When Sr2Co(OH)6 (P21/c) is calculated with r2SCAN+U, the effective electron mass in the b direction is 27 m0.